First-principles data

Hf5Fe4Pd (P4/mmm, #123), (110) surface plane, 8.7 Å thick layer / DFT (PBEsol) / surface energy 2.23 J/m²
LiAuH2 (R-3m), (10-10) surface, 9.1 Å film / DFT (PBEsol) / surface energy 0.62 J/m²
Rb2ZrCl4Br2 (I4/m, #87), (101) surface plane, 11.9 Å thick layer / DFT (r2SCAN) / surface energy 0.08 J/m²
AcCN2F (P21/m, #11), (010) surface plane, 6.2 Å thick layer / SevenNet-0 (machine-learned potential) / surface energy 0.60 J/m²
Pd4Ge (Cmmm), (100) surface, 8.0 Å film / DFT (LDA) (remark: doubtful: it includes the strain energy of another functional's geometry) / surface energy 1.64 J/m²
SrAu2SnSe4 (I222, #23), (010) surface plane, 11.8 Å thick layer / PET-MAD-S 1.6 (machine-learned potential) / surface energy 0.28 J/m²
W3CrB4 (Imm2, #44), (100) surface plane, 7.7 Å thick layer / DFT (LDA) (remark: doubtful: it includes the strain energy of another functional's geometry) / surface energy 4.35 J/m²
MoRh2 (Pnma, #62), (001) surface plane, 12.3 Å thick layer / DFT (r2SCAN) / surface energy 2.97 J/m²